Relaxed structures from a DFT study of interstitial Cl in Al4Sb3As (P-43m)

They can include metastable forms and reference structures, such as a clean host or a free molecule. Learned potentials proposed many of the starting structures, and made any amorphous part.

A periodic cell (Al48As12ClSb36, charge +1), relaxed in r2SCAN+rVV10:
97
Lattice="6.0351 12.0703 6.0351 6.0351 6.0351 -12.0703 -6.0351 12.0703 -6.0351" pbc="T T T"
As 0.017 18.1 -18.086
Sb 0.004 15.118 -15.049
Al 4.554 13.525 -13.525
Al 1.465 16.708 -13.522
Al 4.583 25.608 -13.506
Al 4.669 19.358 -13.29
Sb 3.02 9.037 -12.052
As 5.99 12.083 -12.079
Sb -3.012 15.072 -12.058
Sb 2.991 15.087 -12.08
As 0.007 18.115 -12.064
Sb 3.074 21.096 -12.082
As 5.994 24.197 -11.982
As 6.081 17.913 -11.9
Al 4.578 10.619 -10.615
Al 1.444 13.508 -10.627
Al 7.451 13.507 -10.61
Al -1.443 16.657 -10.63
Al 1.507 19.51 -10.63
Al 4.581 22.668 -10.579
Al 7.484 25.637 -10.574
Al 4.57 16.523 -10.521
Al 7.478 19.491 -10.549
Sb 6.04 9.043 -9.059
Sb -0.003 15.076 -9.057
Sb 0.087 21.069 -9.057
Sb 9.033 24.119 -9.058
Sb 0.012 9.062 -9.044
Sb -3.006 12.06 -9.031
Sb 3.011 12.068 -9.045
Sb 9.048 12.084 -9.037
Sb 6.037 15.013 -8.964
Sb 3.039 18.058 -9.023
Sb 9.066 18.056 -9.006
Sb 6.034 21.094 -9.025
Sb 3.026 24.129 -9.02
Al 4.59 7.477 -7.489
Al 7.507 10.579 -7.499
Al 1.431 10.653 -7.469
Al -1.464 13.551 -7.476
Al 1.439 16.621 -7.484
Al 4.587 19.523 -7.457
Al 10.621 19.537 -7.46
Al 1.461 22.676 -7.462
Al 7.484 22.673 -7.467
Al 4.603 25.586 -7.465
Al 4.581 13.457 -7.429
Al 7.471 16.638 -7.441
Sb -3.274 15.139 -6.326
Sb 3.01 9.052 -6.063
As 0.014 18.131 -6.086
Sb -3.005 9.054 -6.015
As 6.072 12.017 -6.023
As 0.007 12.111 -5.981
Sb 3.008 15.07 -5.997
Sb 9.05 15.072 -6.003
As 6.035 18.091 -6
Sb 3.024 21.098 -6.017
As 6.04 24.12 -6.025
Al -1.808 16.918 -4.991
Al 1.435 7.493 -4.623
Al 4.683 10.504 -4.619
Al -1.434 10.627 -4.569
Al 7.491 13.486 -4.571
Al -4.568 13.559 -4.615
Al 4.596 16.629 -4.563
Al 10.63 16.655 -4.581
Al 7.489 19.544 -4.565
Al 1.425 19.564 -4.578
Al 4.587 22.686 -4.58
Al 1.655 13.348 -4.528
Cl -1.152 14.982 -4.092
Sb 3.003 6.049 -3.06
Sb 0 9.033 -3.015
Sb 3.162 11.871 -2.971
Sb -2.962 12.122 -3.007
Sb 6.04 15.056 -2.999
Sb 3.033 18.127 -3.028
Sb 9.058 18.086 -3.007
Sb 0.01 21.119 -2.988
Sb 0.628 14.67 -2.392
Al 1.243 4.677 -1.644
Al 4.591 7.494 -1.499
Al 1.465 10.539 -1.409
Al 4.621 13.462 -1.442
Al 7.49 16.639 -1.442
Al 4.597 19.578 -1.448
Al 1.46 22.694 -1.427
Al 1.5 16.874 -1.311
Sb 3.043 8.997 0.032
As 6.05 12.038 0.031
Sb 2.968 15.008 -0.018
As 6.021 18.09 -0.021
Al 4.53 16.665 1.387
Al 4.591 10.6 1.467
Al 7.493 13.506 1.459
Sb 5.919 15.052 2.921

A periodic cell (Al24As6ClSb18, charge +1), relaxed in r2SCAN+rVV10 with forces of up to 0.17 eV/Å left:
49
Lattice="-6.0351 -6.0351 6.0351 -6.0351 6.0351 6.0351 -6.0351 0 -12.0703" pbc="T T T"
Sb -9.009 -0.006 -9.07
Al -10.572 -1.44 -7.502
Al -7.448 1.43 -7.492
Sb -9.021 -3.07 -6.105
Sb -9.052 2.992 -6.079
As -5.993 -0.001 -6.031
As -11.969 5.984 -5.975
Al -7.444 -1.517 -4.672
Al -10.582 -4.553 -4.573
Al -10.613 1.431 -4.616
Al -13.496 4.562 -4.592
Sb -9.067 -0.136 -3.141
Sb -12.076 -3.017 -3.036
Sb -12.041 3.009 -3.04
Sb -3.373 0.655 -2.394
Al -7.43 1.239 -1.629
Al -10.614 -1.475 -1.454
Al -16.619 -1.447 -1.484
Al -13.476 1.41 -1.501
Al -10.585 4.585 -1.476
Al -4.673 -1.4 -1.273
Sb -9.04 2.763 -0.291
Sb -9.031 -3.059 -0.016
As -12.059 -0.012 -0.019
As -6.139 -0.014 0.111
Al -7.227 4.224 1.009
Al -13.606 -1.383 1.381
Al -10.601 1.446 1.409
Al -10.743 -4.416 1.458
Al -7.557 -1.489 1.494
Al -4.596 1.419 1.482
Cl -9.166 5.044 1.747
Sb -5.974 -2.998 2.983
Sb -12.221 -2.913 2.996
Sb -15.076 0.044 3.019
Sb -9.076 -0.001 3.006
Sb -6.041 3.024 3.015
Sb -11.99 3.069 3.009
Al -10.626 -1.447 4.527
Al -13.46 1.459 4.544
Al -7.491 1.422 4.553
Al -7.202 -4.533 4.705
Sb -9.085 -3.054 6.006
As -12.006 0.013 5.977
As -6.025 -0.011 5.99
Sb -9.021 3.025 6.006
Al -7.458 -1.457 7.44
Al -10.578 1.442 7.459
Sb -9.028 -0.02 9.001

A periodic cell (Al48As12ClSb36, charge +1), relaxed in r2SCAN+rVV10 with forces of up to 0.11 eV/Å left:
97
Lattice="6.0351 12.0703 6.0351 6.0351 6.0351 -12.0703 -6.0351 12.0703 -6.0351" pbc="T T T"
Sb 0.026 15.069 -15.071
Al 1.474 16.663 -13.534
Al 4.552 19.563 -13.534
Sb 2.976 21.351 -12.354
Sb -3.004 15.075 -12.064
Sb 3.018 15.091 -12.054
As -0.013 18.088 -12.103
As 5.981 18.124 -12.022
Al 1.157 19.937 -11.018
Al 4.579 10.641 -10.654
Al 4.567 22.666 -10.651
Al 1.446 13.502 -10.633
Al 4.714 16.492 -10.598
Al -1.463 16.672 -10.618
Al 7.49 19.547 -10.6
Cl 3.017 19.49 -9.873
Sb 0 9.049 -9.051
Sb 6.015 9.064 -9.084
Sb 3.017 12.073 -9.058
Sb -0.021 15.069 -9.073
Sb 3.028 24.119 -9.062
Sb 3.071 6.004 -9.01
Sb 6.179 14.985 -9.02
Sb 6.009 21.072 -9.033
Sb 9.049 24.125 -9.049
Sb 3.442 17.509 -8.454
Al 7.383 10.81 -7.652
Al 4.584 7.502 -7.491
Al 1.44 10.628 -7.494
Al -1.467 13.498 -7.498
Al 4.584 13.523 -7.498
Al 1.463 22.663 -7.516
Al 7.465 22.678 -7.496
Al 4.591 25.578 -7.486
Al 7.562 16.633 -7.445
Al 1.257 16.58 -7.348
Al 4.811 19.47 -7.246
Sb 3.033 21.057 -6.073
As 0.004 6.031 -6.027
Sb -3.008 9.049 -6.034
Sb 3.005 9.055 -6.04
As -6.026 12.067 -6.033
As 0.005 12.077 -6.048
As 5.999 12.099 -6.025
Sb -3.017 15.082 -6.05
Sb 3.043 15.102 -6.008
Sb 9.105 15.054 -6.005
As -0.055 18.147 -5.988
Sb 9.058 21.128 -6.048
As 6.03 24.123 -6.039
As 6.225 18.04 -5.854
Al 1.438 7.494 -4.588
Al -1.44 10.626 -4.6
Al 4.505 10.681 -4.594
Al -4.587 13.527 -4.598
Al 1.42 13.523 -4.584
Al 7.492 13.513 -4.585
Al -1.465 16.634 -4.574
Al 10.661 16.65 -4.573
Al 1.467 19.554 -4.568
Al 4.58 22.663 -4.612
Al 4.631 16.652 -4.52
Al 7.595 19.579 -4.49
Sb 3 6.031 -3.023
Sb -0.007 9.062 -3.014
Sb 5.937 9.103 -3.036
Sb -3.016 12.069 -3.036
Sb 2.975 12.118 -2.999
Sb 0.01 15.089 -3.007
Sb 6.061 15.054 -2.979
Sb 3.027 18.099 -3.001
Sb 0.013 21.113 -3.004
Sb 3.018 24.109 -3.033
Al 1.438 4.577 -1.459
Al -1.455 7.485 -1.458
Al 4.549 7.488 -1.468
Al 1.4 10.665 -1.445
Al 4.6 13.499 -1.421
Al 1.468 16.645 -1.433
Al 7.494 16.657 -1.426
Al -1.414 19.535 -1.438
Al 4.597 19.554 -1.44
Al 1.454 22.69 -1.442
As 0.005 6.04 -0.02
Sb 3.024 9.114 -0.042
As 6.065 12.034 -0.003
Sb 3.03 15.069 0.019
As 0.024 18.079 0.013
Al 1.514 7.481 1.35
Al 7.491 13.506 1.444
Al 1.461 19.548 1.445
Al 4.611 10.615 1.455
Al 4.595 16.655 1.455
Sb 3.056 6.104 2.945
Sb 3.035 12.057 3.021
Sb 6.04 15.069 3.012
Al 4.596 13.514 4.59

A periodic cell (Al24As6ClSb18, charge -1), relaxed in r2SCAN+rVV10:
49
Lattice="-6.0351 -6.0351 6.0351 -6.0351 6.0351 6.0351 -6.0351 0 -12.0703" pbc="T T T"
Al -7.462 -1.445 -10.581
Sb -9.045 0.016 -9.027
Al -10.616 -1.489 -7.434
Al -7.471 1.424 -7.41
Cl -12.053 -2.992 -6.007
Sb -8.872 -2.995 -6.003
As -5.983 0.019 -5.978
As -12.052 0.117 -6.014
Sb -9.025 3.038 -6.019
As -12.054 5.965 -6.012
Al -10.631 -4.49 -4.589
Al -13.478 -1.492 -4.585
Al -10.606 1.511 -4.571
Al -7.395 -1.417 -4.533
Al -4.546 1.465 -4.549
Sb -5.992 -2.999 -2.958
Sb -15.062 0.009 -3.001
Sb -9.048 0.017 -3.012
Sb -2.975 0.03 -2.974
Sb -12.036 3.04 -2.976
Sb -12.055 -2.999 -2.835
Al -16.635 -1.444 -1.435
Al -10.588 -1.409 -1.37
Al -4.551 -1.415 -1.412
Al -13.455 1.433 -1.433
Al -7.479 1.485 -1.449
Al -10.589 4.616 -1.425
Sb -9.033 -2.997 0.028
As -6.04 0.032 -0.013
Sb -9.038 3.042 0.025
As -12.02 0.036 0.061
Al -7.47 -1.408 1.417
Al -13.513 -1.407 1.458
Al -4.621 1.441 1.482
Al -10.582 1.474 1.504
Al -7.473 4.616 1.463
Sb -6.01 -2.991 2.891
Sb -12.078 -2.996 2.997
Sb -15.086 0.035 3.021
Sb -6.029 3.05 3.025
Sb -9.019 0.006 3.066
Al -7.435 -4.484 4.64
Al -10.675 -1.423 4.584
Al -13.519 1.473 4.599
Al -7.462 1.512 4.614
As -12.08 0.025 6.029
Sb -9.194 -2.994 6.058
Sb -9.034 3.045 6.068
Al -10.592 1.434 7.463

A periodic cell (Al24As6ClSb18, charge +1), relaxed in HSE06 with forces of up to 0.19 eV/Å left:
49
Lattice="-6.0351 -6.0351 6.0351 -6.0351 6.0351 6.0351 -6.0351 0 -12.0703" pbc="T T T"
Al -7.473 1.433 -7.541
Sb -8.938 -2.926 -6.091
As -6.022 0.033 -6.097
Sb -9.023 2.974 -6.035
Cl -12.039 -4.973 -5
Al -4.631 1.492 -4.668
Al -13.466 -1.475 -4.617
Al -7.416 -1.391 -4.615
Al -10.616 1.424 -4.602
Al -10.153 -4.084 -4.108
Sb -3.165 -0.081 -3.177
Sb -15.043 -0.01 -3.057
Sb -12.074 3.006 -3.071
Sb -6.075 -3.019 -3.016
Sb -9.03 0.001 -3.044
Sb -12.046 -2.794 -2.799
Al -4.635 -1.469 -1.468
Al -13.48 1.433 -1.46
Al -7.477 1.443 -1.483
Al -10.648 4.581 -1.477
Al -10.533 -1.298 -1.301
Sb -9.087 2.978 -0.058
Sb -9.011 -3.022 -0.005
As -6.051 -0.016 -0.022
As -12.059 0.078 0.074
Al -13.493 -1.447 1.424
Al -4.596 1.411 1.399
Al -7.534 4.528 1.388
Al -7.46 -1.477 1.451
Al -10.603 1.489 1.503
Sb -6.029 -3.066 3.022
Sb -12.065 -3.016 3.003
Sb -9.048 -0.041 2.999
Sb -3.018 -0.03 2.952
Sb -6.087 2.958 2.96
Sb -14.998 -0.043 3.09
Al -7.673 -4.649 4.354
Al -4.459 4.426 4.43
Al -10.59 -1.492 4.581
Al -4.586 -1.458 4.565
Al -13.46 1.414 4.635
Al -7.496 1.392 4.567
As -6.477 5.473 5.478
Sb -9.018 -3.075 6.024
As -12.067 -0.089 6.044
As -6.017 -0.013 6.011
Sb -9.204 2.854 5.958
Al -7.681 4.345 7.427
Al -10.688 1.35 7.497

A periodic cell (Al24As6ClSb18, net moment 1 μB), relaxed in HSE06 with forces of up to 0.16 eV/Å left:
49
Lattice="-6.0351 -6.0351 6.0351 -6.0351 6.0351 6.0351 -6.0351 0 -12.0703" pbc="T T T"
Al -7.481 1.466 -7.552
Al -10.596 -1.448 -7.507
Sb -8.947 -2.919 -6.057
As -6.034 0.041 -6.106
Sb -9.044 2.992 -6.04
Cl -11.976 -4.962 -5.008
Al -4.636 1.49 -4.677
Al -13.471 -1.467 -4.59
Al -7.414 -1.382 -4.604
Al -10.619 1.432 -4.596
Al -10.223 -4.047 -4.077
Sb -3.151 -0.04 -3.18
Sb -12.082 3.014 -3.065
Sb -6.066 -3.013 -3.007
Sb -15.065 -0.019 -3.026
Sb -9.033 0.014 -3.033
Sb -12.043 -2.722 -2.736
Al -4.586 -1.488 -1.485
Al -13.504 1.45 -1.45
Al -7.47 1.448 -1.482
Al -10.642 4.588 -1.483
Al -10.536 -1.251 -1.258
As -6.041 -0.055 -0.062
Sb -9.088 2.981 -0.053
Sb -9.01 -3.008 0.006
As -12.075 0.11 0.105
Al -4.567 1.352 1.34
Al -13.521 -1.431 1.438
Al -7.53 4.512 1.417
Al -7.441 -1.482 1.463
Al -10.598 1.498 1.523
Sb -2.988 -0.034 2.941
Sb -6.044 2.865 2.878
Sb -6.018 -3.068 3.045
Sb -12.063 -3.006 2.999
Sb -9.037 -0.038 3.003
Sb -15.014 -0.005 3.093
Al -7.607 -4.685 4.416
Al -4.531 4.393 4.405
Al -10.582 -1.489 4.588
Al -13.461 1.419 4.642
Al -7.486 1.411 4.564
As -6.66 5.245 5.248
Sb -8.998 -3.072 6.015
As -6.016 -0.016 6.013
Sb -9.195 2.843 5.998
As -12.076 -0.096 6.054
Al -7.616 4.4 7.383
Al -10.69 1.339 7.511

A periodic cell (Al24As6ClSb18, charge -1), relaxed in HSE06:
49
Lattice="-6.0351 -6.0351 6.0351 -6.0351 6.0351 6.0351 -6.0351 0 -12.0703" pbc="T T T"
Sb -9.062 -0.045 -9.004
Al -7.51 1.463 -7.45
Al -10.629 4.569 -7.439
Sb -9.235 -3.047 -6.017
As -6.065 0.058 -6.006
Sb -9.083 2.991 -5.993
Al -7.501 -1.549 -4.578
Al -10.636 1.381 -4.599
Al -4.618 1.459 -4.559
Al -10.694 -4.646 -4.547
Sb -12.093 2.99 -3.134
Sb -12.113 -3.041 -3.009
Sb -15.093 -0.019 -2.968
Sb -9.07 -0.045 -2.995
Sb -3.07 -0.049 -3.003
Sb -6.051 2.992 -2.968
Sb -6.073 -3.053 -2.834
Al -10.648 -1.501 -1.435
Al -4.608 -1.469 -1.356
Al -7.466 1.387 -1.43
Al -13.52 1.495 -1.398
Al -10.66 4.489 -1.39
Sb -9.078 -3.045 0.023
As -12.098 -0.111 0.029
As -0.052 -0.016 -0.008
Cl -12.09 3.001 0.041
Sb -8.92 2.988 0.042
As -6.042 -0.016 0.071
Al -1.487 -1.463 1.423
Al -13.545 -1.498 1.494
Al -7.535 -1.463 1.468
Al -4.593 1.424 1.517
Al -10.674 1.497 1.458
Al -7.444 4.558 1.52
Sb -6.092 -3.052 3.003
Sb -9.108 -0.02 3.033
Sb -15.128 -0.045 3.052
Sb -6.039 2.981 3.095
Al -7.536 -4.612 4.581
Al -10.638 -1.475 4.628
Al -4.682 -1.477 4.58
Al -7.535 1.412 4.606
Al -13.563 1.375 4.664
As -6.091 -0.032 6.039
Sb -9.081 -3.056 6.067
As -12.073 -0.035 6.096
Sb -9.08 2.98 6.07
Al -7.526 -1.471 7.506
Al -10.629 1.413 7.529

A periodic cell (Al24As6ClSb18, charge +1), relaxed in DD-RSH-CAM with forces of up to 0.19 eV/Å left:
49
Lattice="-6.0351 -6.0351 6.0351 -6.0351 6.0351 6.0351 -6.0351 0 -12.0703" pbc="T T T"
Al -7.474 1.431 -7.542
Sb -8.939 -2.928 -6.094
As -6.022 0.034 -6.097
Sb -9.022 2.972 -6.034
Cl -12.039 -4.969 -4.996
Al -4.632 1.493 -4.669
Al -13.465 -1.476 -4.619
Al -7.416 -1.392 -4.618
Al -10.617 1.423 -4.602
Al -10.155 -4.086 -4.11
Sb -3.166 -0.081 -3.178
Sb -15.041 -0.009 -3.059
Sb -12.074 3.006 -3.071
Sb -6.076 -3.018 -3.015
Sb -9.03 -0.001 -3.046
Sb -12.05 -2.795 -2.799
Al -4.635 -1.468 -1.466
Al -13.479 1.431 -1.461
Al -7.477 1.442 -1.482
Al -10.65 4.581 -1.476
Al -10.533 -1.297 -1.3
Sb -9.087 2.978 -0.06
Sb -9.01 -3.023 -0.006
As -6.051 -0.016 -0.022
As -12.058 0.078 0.074
Al -13.492 -1.447 1.422
Al -4.598 1.412 1.399
Al -7.534 4.528 1.387
Al -7.458 -1.477 1.451
Al -10.604 1.49 1.504
Sb -6.029 -3.066 3.023
Sb -12.065 -3.015 3.004
Sb -9.047 -0.041 2.998
Sb -3.018 -0.03 2.95
Sb -6.086 2.961 2.963
Sb -15 -0.046 3.088
Al -7.671 -4.652 4.356
Al -4.457 4.431 4.435
Al -10.589 -1.492 4.583
Al -4.586 -1.456 4.565
Al -13.46 1.411 4.635
Al -7.495 1.392 4.568
As -6.473 5.477 5.482
Sb -9.017 -3.077 6.024
As -12.068 -0.09 6.044
As -6.017 -0.013 6.01
Sb -9.205 2.853 5.958
Al -7.679 4.347 7.424
Al -10.69 1.349 7.497

A periodic cell (Al24As6ClSb18, net moment 1 μB), relaxed in DD-RSH-CAM:
49
Lattice="-6.0351 -6.0351 6.0351 -6.0351 6.0351 6.0351 -6.0351 0 -12.0703" pbc="T T T"
Al -10.599 -1.446 -7.503
Al -7.478 1.46 -7.548
Sb -8.945 -2.915 -6.058
As -6.028 0.045 -6.103
Sb -9.045 2.987 -6.042
Cl -11.978 -4.966 -5.019
Al -4.634 1.492 -4.674
Al -13.464 -1.468 -4.595
Al -7.41 -1.38 -4.609
Al -10.621 1.431 -4.597
Al -10.234 -4.059 -4.092
Sb -3.145 -0.042 -3.175
Sb -12.089 3.008 -3.065
Sb -6.068 -3.008 -3.003
Sb -15.061 -0.024 -3.032
Sb -9.03 0.009 -3.035
Sb -12.045 -2.734 -2.744
Al -4.584 -1.487 -1.48
Al -7.469 1.448 -1.479
Al -10.649 4.586 -1.482
Al -13.504 1.445 -1.446
Al -10.543 -1.251 -1.259
As -6.043 -0.058 -0.064
Sb -9.085 2.987 -0.052
Sb -9.013 -3.005 0.003
As -12.073 0.111 0.109
Al -4.572 1.349 1.337
Al -13.524 -1.429 1.433
Al -7.524 4.515 1.417
Al -7.442 -1.48 1.462
Al -10.6 1.502 1.52
Sb -2.993 -0.032 2.942
Sb -6.039 2.872 2.881
Sb -6.016 -3.064 3.039
Sb -12.068 -3.001 2.998
Sb -9.042 -0.04 3.006
Sb -15.015 -0.006 3.098
Al -7.604 -4.68 4.417
Al -4.534 4.4 4.41
Al -10.582 -1.495 4.594
Al -13.457 1.418 4.648
Al -7.482 1.413 4.562
As -6.666 5.249 5.253
Sb -8.996 -3.076 6.024
As -6.017 -0.011 6.011
Sb -9.188 2.845 5.995
As -12.072 -0.096 6.054
Al -7.618 4.401 7.387
Al -10.688 1.34 7.507

A periodic cell (Al24As6ClSb18, charge -1), relaxed in DD-RSH-CAM:
49
Lattice="-6.0351 -6.0351 6.0351 -6.0351 6.0351 6.0351 -6.0351 0 -12.0703" pbc="T T T"
Sb -9.062 -0.045 -9.004
Al -7.509 1.462 -7.449
Al -10.63 4.569 -7.438
Sb -9.235 -3.047 -6.017
As -6.066 0.058 -6.006
Sb -9.083 2.991 -5.993
Al -7.5 -1.548 -4.579
Al -10.637 1.38 -4.6
Al -4.618 1.459 -4.56
Al -10.695 -4.646 -4.547
Sb -12.093 2.99 -3.134
Sb -12.113 -3.041 -3.009
Sb -15.093 -0.019 -2.968
Sb -9.07 -0.045 -2.995
Sb -3.07 -0.049 -3.003
Sb -6.051 2.992 -2.968
Sb -6.073 -3.053 -2.834
Al -10.649 -1.5 -1.434
Al -4.609 -1.468 -1.355
Al -7.465 1.386 -1.429
Al -13.519 1.494 -1.398
Al -10.661 4.49 -1.39
Sb -9.078 -3.045 0.023
As -12.098 -0.111 0.029
As -0.052 -0.016 -0.008
Cl -12.09 3.001 0.041
Sb -8.92 2.988 0.042
As -6.042 -0.016 0.071
Al -1.486 -1.462 1.422
Al -13.544 -1.497 1.493
Al -7.534 -1.463 1.467
Al -4.594 1.424 1.516
Al -10.675 1.496 1.458
Al -7.444 4.559 1.519
Sb -6.092 -3.052 3.003
Sb -9.108 -0.02 3.033
Sb -15.128 -0.045 3.052
Sb -6.039 2.981 3.095
Al -7.535 -4.612 4.582
Al -10.639 -1.475 4.629
Al -4.683 -1.477 4.581
Al -7.534 1.411 4.606
Al -13.563 1.375 4.665
As -6.091 -0.032 6.039
Sb -9.081 -3.056 6.067
As -12.073 -0.035 6.096
Sb -9.08 2.98 6.07
Al -7.526 -1.47 7.505
Al -10.63 1.412 7.528

A periodic cell (Al24As6ClSb18, charge -1), relaxed in HSE06:
49
Lattice="-6.0351 -6.0351 6.0351 -6.0351 6.0351 6.0351 -6.0351 0 -12.0703" pbc="T T T"
Al -7.464 -1.447 -10.58
Sb -9.042 0.016 -9.027
Al -10.614 -1.489 -7.437
Al -7.472 1.428 -7.414
Cl -12.053 -2.992 -6.008
Sb -8.878 -2.994 -6.003
As -5.982 0.019 -5.979
As -12.052 0.113 -6.014
Sb -9.026 3.036 -6.018
As -12.054 5.969 -6.012
Al -10.628 -4.489 -4.585
Al -13.481 -1.493 -4.583
Al -10.604 1.511 -4.568
Al -7.399 -1.42 -4.533
Al -4.546 1.468 -4.546
Sb -5.993 -2.999 -2.961
Sb -15.062 0.01 -3.001
Sb -9.046 0.017 -3.01
Sb -2.977 0.028 -2.976
Sb -12.037 3.04 -2.977
Sb -12.054 -2.998 -2.84
Al -16.632 -1.445 -1.436
Al -10.585 -1.413 -1.374
Al -4.549 -1.42 -1.415
Al -13.459 1.437 -1.435
Al -7.481 1.487 -1.449
Al -10.586 4.614 -1.429
Sb -9.033 -2.997 0.029
As -6.038 0.032 -0.011
Sb -9.039 3.042 0.025
As -12.021 0.035 0.059
Al -7.472 -1.41 1.421
Al -13.516 -1.41 1.461
Al -4.616 1.445 1.486
Al -10.581 1.475 1.504
Al -7.475 4.612 1.465
Sb -6.011 -2.991 2.894
Sb -12.079 -2.994 3
Sb -15.084 0.036 3.022
Sb -6.028 3.05 3.027
Sb -9.021 0.008 3.064
Al -7.439 -4.484 4.636
Al -10.671 -1.425 4.584
Al -13.52 1.475 4.598
Al -7.464 1.513 4.611
As -12.079 0.026 6.031
Sb -9.19 -2.993 6.058
Sb -9.033 3.045 6.067
Al -10.589 1.438 7.467

A periodic cell (Al24As6ClSb18, charge -1), relaxed in DD-RSH-CAM:
49
Lattice="-6.0351 -6.0351 6.0351 -6.0351 6.0351 6.0351 -6.0351 0 -12.0703" pbc="T T T"
Al -7.464 -1.446 -10.58
Sb -9.044 0.014 -9.025
Al -10.616 -1.491 -7.434
Al -7.472 1.426 -7.414
Cl -12.053 -2.992 -6.008
Sb -8.878 -2.994 -6.003
As -5.982 0.019 -5.98
As -12.052 0.113 -6.014
Sb -9.025 3.037 -6.019
As -12.054 5.97 -6.012
Al -10.631 -4.488 -4.588
Al -13.478 -1.495 -4.585
Al -10.604 1.511 -4.568
Al -7.398 -1.419 -4.533
Al -4.546 1.467 -4.546
Sb -5.993 -2.999 -2.96
Sb -15.06 0.008 -3.002
Sb -9.046 0.017 -3.011
Sb -2.976 0.03 -2.974
Sb -12.037 3.04 -2.977
Sb -12.054 -2.998 -2.839
Al -16.632 -1.444 -1.436
Al -10.585 -1.412 -1.373
Al -4.549 -1.418 -1.414
Al -13.458 1.436 -1.435
Al -7.48 1.486 -1.449
Al -10.587 4.615 -1.428
Sb -9.033 -2.997 0.029
As -6.038 0.032 -0.011
Sb -9.039 3.042 0.025
As -12.021 0.035 0.059
Al -7.472 -1.409 1.42
Al -13.516 -1.409 1.461
Al -4.617 1.443 1.486
Al -10.582 1.475 1.504
Al -7.475 4.613 1.465
Sb -6.011 -2.991 2.895
Sb -12.079 -2.993 2.999
Sb -15.087 0.038 3.02
Sb -6.028 3.05 3.026
Sb -9.021 0.008 3.064
Al -7.436 -4.483 4.639
Al -10.672 -1.424 4.583
Al -13.52 1.474 4.598
Al -7.463 1.513 4.612
As -12.08 0.026 6.031
Sb -9.19 -2.993 6.058
Sb -9.034 3.045 6.068
Al -10.59 1.436 7.466
